{"formula": "HfIr3(100)/iron(100)", "xc": "r2SCAN+rVV10", "work of separation per unit area [J/m²]": 6.60, "shortest film–substrate distance [Å]": 2.55, "contact potential difference [eV]": 1.36}
{"formula": "P3121 BaZnO2(01-12) on I4/mmm Ba2SnO4(001)", "xc": "r2SCAN+rVV10", "work of separation per unit area [J/m²]": 0.873, "shortest film–substrate distance [Å]": 2.11, "interfacial dipole energy [eV]": 1.17}